Computed values

compound & space group & system & theory & remark & work function φ [eV] \\
\hline
Pd$_{4}$RhY$_{5}$(110) surface & P4/mmm & 7.3 Å film & HSE06 & - & 3.3 \\
AgBaPdZn & - & (11-20)-oriented slab, about 9 Å thick & PBEsol & - & 3.3 \\
FeGeHf(100) surface & I4/mmm & 5.6 Å film & r2SCAN & doubtful & 4.4 \\
Y6GeTe3Se2 & C2/m & (010) surface, 12.4 Å film & r2SCAN & - & 2.7 \\
Nb3W4Mo4 & C2/m & (100) surface, 14.3 Å film & vdW-DF2 & - & 4.6 \\
Mo3N2 & R-3c & (10-11) surface, 4.2 Å film & r2SCAN+SOC & - & 3.8 \\
LiSrZnF6 & P312 & (11-20) surface, 7.7 Å film & LDA & - & 8.9 \\
CoRu$_{3}$V$_{4}$(110) surface & P4/mmm & 10.5 Å film & optPBE-vdW & - & 4.8 \\
InTi$_{3}$ & - & (001)-oriented slab, about 10 Å thick ({10-10} on the underlying hexagonal axes), with Al for the outermost In & MS1 & - & 4.0 \\
Zr2Ta2Rh & I4/mmm & (110) surface, 4.7 Å film & r2SCAN+D3(BJ)+SOC & - & 4.2 \\
Al$_{2}$HfSc$_{4}$(0001) surface & R-3m & 7.3 Å film & HSE06 & - & 2.9 \\
MAX-phase CGaTi$_{2}$(10-10) surface & - & 5.3 Å film & LDA & - & 4.4 \\
TaIr5 & Cmmm & (100) surface, 3.9 Å film & HSE06 & - & 5.1 \\
IrAuSn4 & P4/mmm & (101) surface, 7.5 Å film & HSE06 & - & 4.3 \\
Ag$_{6}$Au$_{3}$In$_{2}$ & - & (001)-oriented slab, about 10 Å thick (on the ordered crystal's own axes), with Co for the outermost Ag & HISS & doubtful & 4.2 \\
B$_{4}$InSb$_{5}$(100) surface & Imm2 & 5.6 Å film & r2SCAN & - & 4.8 \\
HfN$_{2}$Sc(11-20) surface & R-3m & 9.5 Å film & PBEsol & - & 2.8 \\
In$_{3}$Te$_{2}$(11-20) surface & R-3m & 6.5 Å film & PBEsol & - & 4.2 \\
ScTiCo2 & P4/mmm & (110) surface, 8.4 Å film & r2SCAN & doubtful & 4.1 \\
BrClCo$_{2}$Te$_{2}$ & Pmm2 & 2D sheet, 2 layers & HSE06 & doubtful & 6.9 \\
SbTi$_{3}$(101) surface & I4/mcm & 7.0 Å film & PBEsol & - & 3.6 \\
Fe$_{7}$V$_{6}$(10-11) surface & R-3m & 11.8 Å film & r2SCAN & doubtful & 4.0 \\
(11$\bar{2}$0)-oriented U$_{2}$PN$_{2}$ surface & No. 164 & 5.6 Å slab & LDA & - & 3.2 \\
KAgF5 & - & (100) film, about 13 Å thick (on the ordered crystal's own axes), with Br for the outermost F & r2SCAN & - & 7.6 \\
ZrCoSi & Pnma & (001) surface, 7.0 Å film & LDA & - & 3.7 \\
CoPdY$_{4}$(010) surface & C2/c & 13.1 Å film & r2SCAN+rVV10 & - & 3.1 \\
Co$_{2}$Ga$_{3}$Ti$_{3}$(10-10) surface & P-62m & 17.1 Å film & HSE06 & - & 4.1 \\
CaIrP(100) surface & I4$_{1}$md & 8.3 Å film & HSE06 & - & 3.3 \\
AlB2-type B$_{2}$Y(10-11) surface & P6/mmm & 15.9 Å film & HSE06 & - & 3.2 \\
MgRu$_{6}$V$_{5}$ & - & (001)-oriented slab, about 13 Å thick ({110} on the underlying cubic axes), with Ni for the outermost Ru & HSE06 & doubtful & 3.9 \\
B$_{2}$FeNi(010) surface & P2$_{1}$/m & 6.0 Å film & r2SCAN & doubtful & 5.1 \\
Hf4AuZnC2 & P-6m2 & (11-20) surface, 6.5 Å film & r2SCAN & - & 3.2 \\